{"formula": "Mo(100) surface carrying 5.1 adsorbed nitrogen atoms per nm², with no termination before adsorption", "case": "in-plane supercell area: 0.79 nm2", "xc": "r²SCAN+rVV10", "remark": "from a provisional projection; r2SCAN+rVV10's magnetism here may be an artefact", "ICOHP_avg,before of retained Mo–Mo back bonds for surface Mo that ends up bonded to 2 added N [eV]": -2.18, "avg. ICOHP (Mo–Mo back bonds, intact), after modification, surface Mo bound to 2 added N [eV]": -1.53}